Simulation summary

B3LYP run on Al2InP3 (P3m1, #156), Si on the Al site (site 2 of 2), 1 out of 8 (remark: doubtful) finished: total magnetic moment per cell = 0.500 Bohr magnetons, largest local magnetic moment (spin contribution) = 0.012 Bohr magnetons
SCAN run on W2Se3Te (P3m1, #156), As on the Se site (site 3 of 3), As doping level: 16.7% (remark: doubtful) finished: total magnetic moment per cell = 0.281 Bohr magnetons, largest local magnetic moment (spin contribution) = 0.141 Bohr magnetons
DFT (PBEsol) run on MnCr2O4 (manganese(II) chromite) (I41md, #109), neutral Mn-on-Cr antisite defect, supercell of 28 atoms finished: total magnetic moment per cell = 1 Bohr magnetons, largest local magnetic moment (spin contribution) = 4.195 Bohr magnetons
DFT (PBEsol) run on Fe3MnF8 (Cmmm, #65), neutral Mn-on-Fe antisite defect (site 1 of 2), supercell of 24 atoms (remark: not the ground state) finished: total magnetic moment per cell = 35 Bohr magnetons, largest local magnetic moment (spin contribution) = 4.463 Bohr magnetons
DFT (r2SCAN) run on AlIn5N6 (R3, #146), neutral vacant In site (site 1 of 3), supercell of 24 atoms finished: total magnetic moment per cell = 3 Bohr magnetons, largest local magnetic moment (spin contribution) = 0.526 Bohr magnetons
PBEsol+D3(BJ) run on AlAs (aluminium arsenide) (I-4m2, #119), Ge on the As site, (001)-oriented, in-plane biaxial strain of -1%, 1 of 27 sites doped (remark: doubtful) finished: total magnetic moment per cell = 0.472 Bohr magnetons, largest local magnetic moment (spin contribution) = 0.121 Bohr magnetons
DFT (r2SCAN) run on Zn3MgF8 (Immm, #71), neutral vacant F site (site 1 of 3), supercell of 36 atoms finished: total magnetic moment per cell = 1 Bohr magnetons, largest local magnetic moment (spin contribution) = 0.050 Bohr magnetons
DFT (PBE) run on ZnMg2O3 (P-3m1, #164), N on the O site (next to 1 Mg and 4 Zn), N doping level: 4.17% finished: total magnetic moment per cell = 1 Bohr magnetons, largest local magnetic moment (spin contribution) = 0.687 Bohr magnetons
DFT (PBEsol) run on Al2AsPO8 (I-4), Cd substituting for Al, 1 in 4 finished: total magnetic moment per cell = 1 Bohr magnetons, largest local magnetic moment (spin contribution) = 0.154 Bohr magnetons
DFT (PBE) run on CuPt-ordered Ga2PAs (R3m, #160), neutral vacant P site, supercell of 28 atoms (remark: doubtful: the moment doesn't fit the electron count, so bands are partly filled on this k-mesh) finished: total magnetic moment per cell = 0.730 Bohr magnetons, largest local magnetic moment (spin contribution) = 0.128 Bohr magnetons
DFT-LDA run on ScY3O6 (R3, #146), Hf on the Y site (site 3 of 3), 1 out of 9 (remark: doubtful) finished: total magnetic moment per cell = 0.012 Bohr magnetons, largest local magnetic moment (spin contribution) = 0.001 Bohr magnetons
DFT-LDA run on BaZrO3 (barium zirconium oxide) (Cmmm, #65), neutral vacant Ba site, 30-atom supercell at +0.8% (110) epitaxial strain (remark: doubtful) finished: total magnetic moment per cell = 0.226 Bohr magnetons, largest local magnetic moment (spin contribution) = 0.019 Bohr magnetons